{"compound": "Hf0.5Zr0.5O2 on SiO2 (both amorphous)", "system": "Zr atom (bonded to 7 O at 2.03 to 2.80 Å; 4.9 Å into the amorphous Hf0.5Zr0.5O2 from the interface) in a stack", "method": "HSE06", "remark": "one small model of the interface", "ground-state IAO charge of Zr [e]": 1.59}
{"compound": "orthorhombic Hf0.5Zr0.5O2(100) on amorphous Al2O3", "system": "Zr atom (bonded to 7 O at 1.99 to 2.53 Å; 1.1 Å into the orthorhombic Hf0.5Zr0.5O2 from the interface) in a stack", "method": "HSE06", "remark": "one small model of the interface; the alloy is an ordered stand-in", "ground-state IAO charge of Zr [e]": 1.66}